compound, system, method, remark, "E_pot − E_pot(slab at rest, projectile at ∞) [eV]"
"bare Si(111), with adatoms and rest atoms (2×2)", "one impact of a neutral 50 eV Ar atom, incident along the normal, on a line that passes 1.28 Å from Si 1.3 Å below the top and 1.35 Å from Si 1.8 Å below the top, slab at 0 K, at the moment of the greatest force on the projectile", RPBE on r2SCAN geometries, "not checked against measurements; one trajectory, not a mean", 15.39
"amorphous SiO2 bearing F, in a rearranged configuration", "one impact of a neutral 25 eV Ar atom, incident along the normal, aimed at a point 0.1 Å from the highest atom, which is F, on a line that passes 0.10 Å from F 0.8 Å above the top and 1.02 Å from Si 0.4 Å below the top, slab at 0 K, at the moment of the greatest force on the projectile", RPBE on r2SCAN geometries, "not checked against measurements; one trajectory, not a mean; a learned potential made the glass", 10.43
single-layer MoS2 nanosheet, "one impact of a neutral 25 eV Cl atom, 0° incidence along the surface normal, b = 1.44 Å and b = 1.89 Å for two top-layer S atoms, T_s = 0 K, when the projectile feels the largest force", r2SCAN+rVV10 on r2SCAN geometries, "not checked against measurements; one trajectory, not a mean", 9.65
clean (100) surface of TiN, "one impact of a neutral 25 eV Cl atom, incidence along the surface normal, lateral distance 1.08 Å to an N at the top and 1.12 Å to a Ti 0.2 Å below the top, slab temperature 0 K, at peak projectile force", PBEsol on r2SCAN geometries, "not checked against measurements; one trajectory, not a mean", 10.16
surface-fluorinated monoclinic HfO2(-111) (F areal density 18.3 nm⁻²), "one impact of a neutral 35 eV Ar atom, 0° incidence, targeted 0.1 Å from the highest atom, which is F, passing 0.08 Å from F 1.8 Å over the top and 0.69 Å from Hf level with the top, 0 K slab, when the force on the projectile peaks", PBEsol on r2SCAN geometries, "not checked against measurements; one trajectory, not a mean", 15.88
"bare Ge(100), with buckled dimers (p(2×2))", "one impact of a neutral 25 eV Ar atom, incident along the normal, aimed at a point 0.1 Å from the highest Ge atom, on a line that passes 0.10 Å from Ge at the top and 1.87 Å from Ge 1.6 Å below the top, slab at 0 K, at the moment of the greatest force on the projectile", PBEsol on r2SCAN geometries, "not checked against measurements; one trajectory, not a mean", 15.14
amorphous InGaZnO4 (bare surface), "one impact of a neutral 5 eV H atom, normal incidence, impact line 0.86 Å from an O atom 2.0 Å below the top and 1.02 Å from a Zn atom 2.0 Å below the top, slab at 0 K, at peak force on the projectile", RPBE on r2SCAN geometries, "not checked against measurements; one trajectory, not a mean; a learned potential made the glass", 4.62
pristine Mo(110), "one impact of a neutral 25 eV Ne atom, normal incidence, aimed 0.1 Å from the topmost Mo atom, impact parameters 0.10 Å to top-layer Mo and 1.47 Å to Mo lying 2.1 Å below the top, slab temperature 0 K, at maximum force on the projectile", PBEsol on r2SCAN geometries, "not checked against measurements; one trajectory, not a mean", 20.27
"initially bare W(110), after adding 14.2 F per nm²", "one impact of a neutral 15 eV Ar atom, incident along the normal, aimed at a point 0.1 Å from the middle of the widest gap between the top atoms, on a line that passes 1.92 Å from F 1.6 Å above the top and 1.74 Å from F 1.2 Å above the top, slab at 0 K, at the moment of the greatest force on the projectile", PBEsol on r2SCAN geometries, "not checked against measurements; one trajectory, not a mean", 9.53
structurally rearranged model of a-Si3N4 with F and NH species, "one impact of a neutral 35 eV Ar atom, θ_i = 0°, b = 1.77 Å from H at +0.7 Å and 1.30 Å from N at 0 Å relative to the top, T_slab = 0 K, at max force on the projectile", PBEsol on r2SCAN geometries, "not checked against measurements; one trajectory, not a mean; a learned potential made the glass", 15.14